Simulation summary

[PBE+U] Fe2VO3F3 [Pmn21]: calculated gap between occupied and unoccupied bands at the sampled k-points (may overestimate the band gap, reported as 0 below 0.1 eV) = 1.72 eV
[r²SCAN] Ca2TiSnO6 [P4/mmm], on the lattice of Pb2TiSnO6: mean nearest-neighbour distance = 2.134 Å, average of the 12 shortest interatomic distances from the Ca site = 2.839 Å
[GW (G0W0 from LDA)] tetragonal KNbO3, -2.4% biaxial strain in the (001) plane: calculated band gap Eg = 3.30 eV
[LDA] ZrAl2Pb [Pmm2] (remark: doubtful): avg. Fermi velocity vF = 4.672 10⁵ m/s
[MACE-MPA-0 (machine-learned potential)] α-CdSO4: E_f = -1.54 eV/atom [measured: formation enthalpy = -935 kJ/mol (298 K)]
[GGA-PBEsol] NaLiS2 [P-6m2]: calculated band gap Eg = 1.08 eV
[GGA-PBEsol] Sb2FeAlO6 [C2/m]: average volume per atom = 11.0 Å3/atom
[GGA-PBE] SrLaFeO4 [Cmcm]: E_f = -2.48 eV/atom
[MACE-MPA-0 (machine-learned potential)] SrAl2HfO6 (strontium aluminum hafnium oxide) [P4/mmm]: polycrystalline shear modulus in the Voigt-Reuss-Hill approximation = 107.4 GPa, Hill-averaged Young's modulus = 269.6 GPa, elastic tensor component C11 = 298.8 GPa, elastic tensor component C12 = 146.0 GPa, elastic tensor component C13 = 104.0 GPa, elastic tensor component C33 = 350.0 GPa
[rigid-ion Morse (force field)] Li2Si2O5 [Ccc2], +3% biaxial strain in the (001) plane: strain energy per atom = 11.36 meV/atom, half-trace of the in-plane stress tensor (compression negative) = 4.914 GPa
[MACE-MPA-0 (machine-learned potential)] HfTiS4 (hafnium titanium sulfide) [P21/m]: polycrystalline shear modulus in the Voigt-Reuss-Hill approximation = 33.27 GPa, Hill-averaged Young's modulus = 86.76 GPa, νH = 0.304, polycrystalline longitudinal elastic wave velocity vl = 4.796 km/s, transverse sound velocity vt of the polycrystalline aggregate = 2.545 km/s, elastic Debye temperature θD = 316.8 K
[GGA-PBE] CoZnO2 (cobalt zinc oxide) [Cm]: highest spin moment of any atom = 2.539 μB